First-principles data

Crystal; Space group; Functional; Average bond length from Ge to its 9 closest atoms [angstrom]
ordered Hf3Co2Si1.5Ge1.5; Amm2; r2SCAN; 2.643